First-principles data

Within r2SCAN, amorphous Ta$_{0.64}$Ti$_{0.26}$Zr$_{0.1}$O$_x$ (remark: a learned potential made the glass) is found to have a static dielectric constant of 22.573.

Within HSE06, Se on O's site in amorphous ZrO2 (mean over sites) (remark: this method failed its lab check; a learned potential made the glass) is found to have a transition level above valence band (+2/+1) of 2.82 eV, a transition level below conduction band (+2/+1) of 2.39 eV, a transition level above valence band (+1/0) of 1.97 eV, a transition level below conduction band (+1/0) of 3.24 eV, a transition level above valence band (+2/0) of 2.40 eV and a transition level below conduction band (+2/0) of 2.81 eV.

amorphous Hf56Al24Y20 oxynitride with 17% N was studied in r2SCAN+rVV10 (remark: a learned potential made the glass), where its density equals 7.475 g/cm³, its Young's modulus equals 143.929 GPa, its mean coordination of the cations equals 5.726, its mean bond length equals 2.104 Å and its formation energy equals -3.271 eV/atom.

Within r2SCAN+rVV10, amorphous Ge14Sb6Te80 (remark: a learned potential made the glass) is found to have a density of 5.598 g/cm³, a Young's modulus of 18.840 GPa, a mean coordination of 2.492, a mean bond length of 2.771 Å and a formation energy of 0.075 eV/atom.

Within HSE06, Au substituting for In (Au$_{In}$) in amorphous indium-gallium-zinc-oxygen (14.3 at.% In, 14.3 at.% Ga, 14.3 at.% Zn and 57.1 at.% O) (average over sites) (remark: this method failed its lab check; a learned potential made the glass) is found to have an effective correlation energy U (charge 0) of 1.76 eV and an effective correlation energy U (charge -1) of -0.35 eV.

Within r2SCAN+rVV10, amorphous Zr$_{0.36}$La$_{0.26}$Si$_{0.26}$Al$_{0.12}$O$_x$ (remark: a learned potential made the glass) is found to have a harmonic heat capacity (100 K) of 0.189 J/(g K), a harmonic heat capacity (150 K) of 0.286 J/(g K), a harmonic heat capacity (200 K) of 0.362 J/(g K), a harmonic heat capacity (250 K) of 0.420 J/(g K), a harmonic heat capacity (300 K) of 0.464 J/(g K) and a harmonic heat capacity (400 K) of 0.524 J/(g K).

Within r2SCAN, amorphous W45Al25Hf15Si15 (remark: a learned potential made the glass; some cells are partly ordered) is found to have a density of 12.2 g/cm³.

amorphous Sn$_{0.41}$Zn$_{0.34}$Ga$_{0.25}$O$_x$ was studied in r2SCAN+rVV10 (remark: a learned potential made the glass), where its Cahill-Pohl minimum thermal conductivity at 300 K equals 0.99 W/(m K), its Cahill-Pohl minimum thermal conductivity at high temperature equals 1.1 W/(m K), its longitudinal speed of sound equals 5.25 km/s and its transverse speed of sound equals 2.69 km/s.